Simulation summary

crystal, space group, system, method, E(ε) − E(0) [meV atom⁻¹], uniaxial stress σ (positive in tension) [GPa]
thallium bismuth disulfide, R-3m, -2.4% uniaxial strain along [11-20], LDA, 2.709, -1.423